First-principles data

Sn2Te5 (space group C2/m), temperature: 300 by Boltzmann equation in r2SCAN (remark: without scattering by electrons) => direction-averaged lattice contribution to the thermal conductivity at room temperature from Boltzmann transport theory at the r2SCAN level 0.82 W/mK, smallest principal value of the lattice thermal conductivity tensor at room temperature calculated with the r²SCAN functional 0.55 W/mK, maximum-to-minimum directional phonon thermal conductivity ratio at room temperature from the r²SCAN functional 2.04
Ta2V3Mn (space group R-3m) by r2SCAN+rVV10 => V/N 14 Å³ per atom